Computed values

gaseous InHCl2, name: dichlorohydridoindium by binary-encounter-Bethe (BEB) theory on G0W0 levels//ωB97X-D3(BJ) (remark: not checked against measurements) → electron energy at which the ionization cross section peaks 71 eV
second transition state in the aqueous cleavage of the Si-Si bond of SiH(OSiH3)(SiH3)-SiH3 (a cluster model of silicon's native oxide) by OH⁻ with N(CH3)4⁺, 3 further explicit waters, etchant at 1 mol/L, its parts already together, associative path; at this point: Si-Si breaks by B3LYP-D4/C-PCM → r(Si–Si_leaving) 3.468 Å, imaginary-mode frequency νi (magnitude) 49 cm⁻¹
Ga2O3 in the amorphous phase, Ga atom (bonded to 5 O; 3.07 Å from the defect) at an O vacancy (charge +2; the missing O was bonded to 3 Ga; nearest metals Ga at 2.4 Å, Ga at 2.5 Å, Ga at 2.7 Å, Ga at 3.1 Å and Ga at 3.7 Å) by LAK on r2SCAN geometries (remark: such values missed their lab check; a learned potential made the glass; includes a lasting rearrangement of the glass) → nuclear quadrupole coupling constant C_Q of ⁷¹Ga -28.5 MHz
reaction RuOF4(g) + SiH2Cl2(g) → RuO(SiHCl2)F3(g) + HF(g) by transition-state theory with Eckart tunneling on CCSD(T)//ωB97X-D3(BJ) (remark: not checked against measurements; its basis overbinds saddles with such heavy atoms, so the barrier is probably too low) → log10 rate constant (cm3 molecule-1 s-1, 100 °C, high-P limit) -31.4, log10 rate constant (cm3 molecule-1 s-1, 200 °C, high-P limit) -27.9, log10 rate constant (cm3 molecule-1 s-1, 300 °C, high-P limit) -25.5, log10 rate constant (cm3 molecule-1 s-1, 400 °C, high-P limit) -23.8
H:Si(110) surface, neutral Ga atom on Si's site, 1.25 nm² surface cell by r2SCAN+rVV10 (remark: its k-points omit Γ, so the gap may be too wide) → calculated slab gap with surface states, Ga in the topmost atomic layer 0.06 eV, calculated gap of the thin slab with its surface states with Ga in the second atomic layer 0.06 eV, calculated gap of the thin slab with its surface states (with Ga in the third atomic layer) 0.05 eV, calculated gap of the thin slab with its surface states (with Ga in the fourth atomic layer) 0.05 eV, calculated slab band gap including surface states, with Ga in the sixth atomic layer 0.05 eV, calculated gap of the thin slab with its surface states (with Ga in the top atomic layer, without that site's H) 1.45 eV
Si(NH2)3-H cluster modelling H-rich nitride or polysilazane, with its Si-H bond oxidized by H2O2 in aqueous solution, 3 more waters included explicitly, 1 mol dm⁻³ etchant, oxidation proceeds stepwise by LC-ωPBE-D3(BJ)/SMD//B3LYP-D4 (remark: this method missed its lab check; probably overstates the barrier, as another protonated group would leave first) → effective activation Gibbs energy at 25 °C (maximum rise above the lowest preceding minimum, reactants included) 80.1 kJ mol⁻¹, log10 of the per-bond transition state theory rate in s⁻¹ at 25 °C in 1 M etchant -1.2
a-HfO2 on a-In2O3, In atom (bonded to 5 O at 2.07 to 2.43 Å; 2.5 Å from the defect's centre; 3.1 Å into the amorphous In2O3 from the interface) at an O vacancy (charge +2; 1.3 Å into the amorphous In2O3 from the interface) in a stack by PBEsol ΔSCF on HSE06 geometries (remark: atoms' shifts narrowly missed their lab check; one small model of the interface; includes a wider rearrangement of the stack) → In 3d XPS peak shift toward higher binding energy from the average position inside the amorphous In2O3 before the defect is introduced 0.51 eV, initial-state contribution to the In 3d core-level shift relative to the mean line position inside defect-free amorphous In2O3 0.56 eV, final-state relaxation component of the indium 3d photoemission shift from the average line inside the amorphous In2O3 before the defect is introduced -0.05 eV
a-GaZnO (Ga:Zn = 1:2), Ga atom (bonded to 4 O; 3.00 Å from the defect) at an O vacancy (charge 0; the missing O was bonded to 1 Ga and 3 Zn; nearest metals Zn at 1.7 Å, Zn at 1.8 Å, Zn at 1.9 Å, Ga at 3.0 Å and Zn at 3.2 Å) by HSE06 on r2SCAN geometries (remark: such values missed their lab check; a learned potential made the glass; includes a lasting rearrangement of the glass) → nuclear quadrupole coupling constant C_Q of ⁷¹Ga 19.2 MHz
SiH3N(CH3)2 adsorbed on Si-terminated Mo3Si(110) precovered with 14.8 F per nm², 1.35 nm² surface supercell by RPBE//rev-vdW-DF2 (remark: the same calculation in rev-vdW-DF2 missed its lab check on clean surfaces; the surface itself rearranges; the layer rearranges into a lower form than its reference; an adsorbed state may be short-lived; it may split as it lands; may include a further rebuilding of the surface) → adsorption energy (negative values indicate binding) 0.46 eV
wurtzite AlN (space group #186), Y_Al-C_N pair, charge 0, spin 1/2, about C3v symmetry, nucleus: N with 4 Al at 1.88 to 1.90 Å, 2.88 Å from the atom with the most spin, mean of 3 alike by r2SCAN on HSE06 geometries (remark: in a test radical the isotropic part was over 25% off the all-electron value) → isotropic hyperfine parameter A_iso of ¹⁴N 8.36 MHz, ¹⁴N anisotropic hyperfine constant b (A∥ = a + 2b) 2.71 MHz
cubic Y2O3 (space group Ia-3), Al on Y's site next to F on O's site, charge +1, C1 symmetry, local vibrational mode: the only one, mainly a stretch of O-Al by HSE06 at r2SCAN's lattice (remark: its lab check passed, but had no case like this; may lie within the host's longitudinal optical band) → harmonic wavenumber 649 cm⁻¹
the transition state of the gas-phase protolysis BCl2OCH3 + CH3OH → BCl(OCH3)2 + HCl, singlet path by ωB97X-D3(BJ) → absolute frequency of the imaginary mode 618 cm⁻¹, Hirshfeld partial charge summed over the first reactant's atoms -0.25 e
α-AlF3, Br_F defect by r2SCAN with HSE06 band edges (remark: the carriers may be the host's own; a charge may not be stable) → most positive stable charge state 3 e
amorphous In-Ga oxide (In:Ga = 1:2), O atom (bonded to 1 In and 2 Ga; 2.63 Å from the defect) at interstitial H (charge -1; as H on metal; nearest metals Ga at 1.5 Å, In at 2.7 Å, Ga at 2.8 Å, Ga at 3.5 Å and Ga at 3.6 Å) by LAK on r2SCAN geometries (remark: such values missed their lab check; a learned potential made the glass; usually not the lowest form at this charge; includes a lasting rearrangement of the glass) → nuclear quadrupole coupling constant C_Q of ¹⁷O 4.45 MHz
Si2H6 adsorbed at the hydroxylated (111) facet of bixbyite-structured In2O3 bearing 3.4 bridging OH groups per nm², coverage 0.56 per nm², reacted: split into 2 × SiH3 (on O), 1 Si-Si bond opened by r2SCAN+rVV10 (remark: not checked against measurements; electrons probably enter the slab's conduction band, so it's sensitive to the cell and method; other products may be lower) → adsorption energy with surface reaction, referenced to the gas-phase molecule (exothermic negative) -2.31 eV
m-HfO2, Mg_Hf-C_O pair, charge +1, spin 1/2, on the O site with 3 Hf at a mean 2.08 Å, about C1 symmetry, nucleus: O with 3 Hf at 2.08 to 2.23 Å and 1 Mg at 2.10 Å, 3.12 Å from the atom with the most spin by DFT-HSE06 → local p-channel spin population (PAW-sphere projection) 0.015 electrons
interstitial O in amorphous In-Zn oxide (In:Zn = 2:1), at a site where it rests at charge 0 as a peroxide ion, with O bonded to In at 2.16 Å, In at 2.36 Å, In at 2.43 Å, In at 2.57 Å, and O bonded to In at 2.20 Å, In at 2.31 Å by DD-PBE0 (remark: a learned potential made the glass; not checked against measurements, and a related check on crystals missed; a single hole may be bound too weakly; one site in one model; a lower form of another sort isn't counted) → (−1/−2) charge transition level below the CBM 1.35 eV, (−1/−2) charge transition level above the VBM 1.19 eV
the aqueous cleavage of the Ge-O bond of GeH(SiH3)2-OH (a cluster model of SiGe) by F⁻, 3 further explicit waters, etchant at 1 mol/L, associative path by PBE0-D3(BJ)/SMD//B3LYP-D4 (remark: this method missed its lab check; rough, as its top isn't a saddle) → effective activation Gibbs energy at 25 °C (maximum rise above the lowest preceding minimum, reactants included) 89.9 kJ mol⁻¹, log10 of the per-bond transition state theory rate in s⁻¹ at 25 °C in 1 M etchant -3.0
a-InGaO (In:Ga = 3:1), In atom (bonded to 5 O; 3.54 Å from the defect) at interstitial H (charge -1; as a hydroxyl; nearest metals Ga at 2.4 Å, In at 2.4 Å, In at 2.5 Å, In at 2.7 Å and In at 3.5 Å) by LAK on r2SCAN geometries (remark: such values missed their lab check, which had only other elements; a learned potential made the glass; metals trap two of the electrons, and in HSE06 such forms are almost never as stable as charge +1; includes a lasting rearrangement of the glass) → QCC C_Q for In-115 -195 MHz
Si-O bond cleavage in Si(OH)3-OH by H3PO4 in aqueous solution, 6 additional explicit H₂O, etchant at 1 mol L⁻¹, associative reaction path by PBE0-D3(BJ)/SMD//B3LYP-D4 (remark: this method missed its lab check) → relative Gibbs energy of the pre-reactive complex (25 °C, separated reactants as zero) 16.2 kJ mol⁻¹, G(TS1) − G(separated reactants) for Si–O formation at 25 °C 64.0 kJ mol⁻¹, Gibbs free energy at 25 °C of adduct intermediate Int1 referenced to the infinitely separated reactants 54.4 kJ mol⁻¹, ΔG‡(TS2, H transfer) measured from the separated reactants at 25 °C 59.0 kJ mol⁻¹, relative Gibbs energy of the adduct INT2 (25 °C, separated reactants as zero) 55.0 kJ mol⁻¹, ΔG‡ for Si-O bond cleavage via TS3 measured from the separated reactants at 25 °C 62.8 kJ mol⁻¹
β-Si3N4(0001) (NH2: 6.0 nm⁻², NH: 6.0 nm⁻²), band of the rock of NH2 bonded to Hf and Si (mixed with the twist of NH2 bonded to Hf and Si; one mode per cell) at the reacting site before the step N-H* + N-HfCl3* → (N)2HfCl2* + HCl (earlier: HfCl4 binds at N-H and loses Cl as HCl), 1.5 nm² supercell by r2SCAN+rVV10 (remark: such values missed their lab check in r2SCAN+rVV10) → harmonic wavenumber 852 cm⁻¹
gas-phase dissociation NbCl5(py)⁺ → NbCl4(py) + Cl⁺, py: pyridine by ωB97M-V//ωB97X-D3(BJ) (remark: not checked against measurements) → fragmentation energy at 0 K 6.37 eV
polar orthorhombic HfO2 (space group Pca2_1) with 3.12% of the cations replaced by Ca and 3.12% by Mo, fully relaxed Hf30CaMoO64 supercell, one special quasi-random structure by DFT-HSE06 (remark: not checked against measurements) → Hill-averaged bulk modulus 187 GPa, shear modulus (Voigt–Reuss–Hill average) 108 GPa
GaPtZr (space group #189) by LAK (remark: not checked against measurements; the lattice has imaginary phonons at 295 K in one or more functionals) → a-axis ρ₀λ figure of merit in the constant-mean-free-path approximation 486 ×10⁻¹⁶ Ω m², resistivity–mean free path product for transport along c, constant-λ approximation 9.65 ×10⁻¹⁶ Ω m², ρλ averaged over directions at constant λ 27.8 ×10⁻¹⁶ Ω m²
the reaction Si2H6* → 2 SiH3* on Mo(110) precovered with 2.3 (Cp) per nm², 1.75 nm² cell by rev-vdW-DF2 (remark: this method missed its lab check on clean surfaces' barriers; the path may rise further; any barrier to entering the layer is left out; only an estimate, as no saddle converged; the top lies below the separated reactants or products) → ETS − E(gas-phase reactant) -0.43 eV
cubic GaAs, H_i-S_As pair, charge +1, spin 1/2, about C3v symmetry, nucleus: As with 4 Ga at 2.42 to 2.45 Å, 4.57 Å from the atom with the most spin, mean of 3 alike by r2SCAN on HSE06 geometries (remark: this charge is never the stable one) → ⁷⁵As nuclear quadrupole coupling constant 7.31 MHz, Voronoi atomic spin population ρ 0.041 electrons
Mg-Zr co-doped h-BN-like Al0.75Sc0.25N (4.17% Mg, 4.17% Zr of cation sites), constrained to be planar, fully relaxed Al32Sc12Zr2Mg2N48 supercell, one special quasi-random structure by r2SCAN+rVV10 (remark: not checked against measurements) → unit-cell dimension a 3.426 Å, unit-cell dimension along the c axis 4.290 Å
short-circuited TiN(111)/Pca2_1-Hf0.5Zr0.5O2(001)/TiN(111) heterostructure with each electrode terminated by its Ti plane, 8 cation planes thick, ordered alloy, rock-salt TiN strained to fit the film, abrupt single-domain model, polarization counted from cubic fluorite, with Y in place of all the outermost cations and 1/2 O removed for each outermost cation at its top interface, polarized away from the top interface by r2SCAN+rVV10 (remark: not checked against measurements; the film became distorted at an interface; the reference film became distorted at an interface) → change in the top electron barrier on going from the stoichiometric to the off-stoichiometric interface 0.91 eV
bare InP(110), N atom (bonded to 2 C and Hf, and to In of the surface) of intact adsorbed HfCp(NMe2)3, coverage 0.68 per nm² by PBEsol ΔSCF on r2SCAN+rVV10 geometries (remark: its lab check passed, but had no case like this) → N 1s BE (vs. E_vac of the adsorbate-free surface, one-point calibration to experiment) 403.44 eV
sublimation Ce2(OtBu)8(s) → Ce2(OtBu)8(g), molecular crystal, space group P21/c, Z = 2 in the primitive cell by rev-vdW-DF2 (remark: this method missed its lab check on differences between like compounds; probably too high, as the crystal has no thermal expansion or disorder; a very soft mode may overstate the entropy and pressure) → Δ_subS at 298 K and 1 bar 291 J/(mol K)
oxygen vacancy near the a-ZrO2/a-Al2O3 interface, 2.0 Å from interface 1 in a-ZrO2, coordinated by 3 Zr by TASK (remark: one site in one model; shallow levels aren't counted; the defect moves or rebonds away from this site; a lower structure may be missing) → thermodynamically stable charge state with EF at the valence band maximum of amorphous ZrO2 2 e, q(EF = E_CBM), a-ZrO2 -2 e
Si(100)-(2×1):Br with one Br on each dimer atom, etch step (*Si)2(*SiBr)SiBr + H(g) → (*Si)(*SiBr)SiHBr + *Si• (H• breaking the Si-Si back bond), surface unit cell of 1.18 nm² by rev-vdW-DF2//r2SCAN+rVV10 (remark: r2SCAN+rVV10 missed its lab check on barriers; semilocal DFT tends to lower or remove radicals' barriers; the saddle may be that of another motion) → intrinsic barrier from the adsorbed state 0.03 eV, transition state energy with respect to the separated reactants -0.05 eV, Eb,rev 0.83 eV, effective activation energy Ea,eff (largest uphill climb from any state to a later one) 0.03 eV